DFT results

When In4As2PSb [I-4] (-1% biaxial strain in the (001) plane) is calculated with PET-MAD-S 1.6 (machine-learned potential), the energy relative to the unstrained cell is 1.217 meV/atom and the mean in-plane stress, positive in tension is -0.671 GPa.

We ran B3LYP on RaSrSTe [R3m] (+2% [0001] uniaxial strain) and found that its calculated smallest direct gap is 3.405 eV.

We ran LDA on SrZn₂PtGe [I4mm] and found that its volume is 18.9 Å³/atom.

When Ca₃Mg₂Al [P4/mmm] is calculated with PBEsol, the lowest optical phonon at the zone centre (negative if imaginary) is 90.64 cm⁻¹.